At the rev-vdW-DF2 level, the band of the torsion of OH bonded to Si (mixed with the motion of the slab's own bonds; the lower in wavenumber of 2 such; one mode per cell) at the reacting site after the step O-H* + SiMe3(NC4H8) → O-SiMe2(NC4H8)* + CH4 on amorphous SiO2 surface with 4.1 OH groups per nm² (slab model with a cell area of 1.5 nm²) (remark: not checked against measurements; one small patch, and a learned potential made the glass; the product may have lower forms; less sure, as it couples to atoms that were held) shows an IR intensity per cell with the field normal to the surface of 0.8 km/mol.
At the r²SCAN+rVV10 level, a surface Hf atom (bonded to 6 O, and to O of the adsorbate; 1.3 Å below the adsorbate-free surface's top heavy atom) beside reacted SiMe3(OH) (split into C3H9OSi (on Hf) and H (on O)) on pristine monoclinic HfO2(-111) (areal coverage of 0.76 per square nanometer) (remark: other products may be lower) shows a length of the shortest hafnium–oxygen bond of 2.08 Å, a length of the longest hafnium–oxygen bond of 2.31 Å and an interatomic distance of the Hf-O bond (substrate to adsorbate) of 1.99 Å.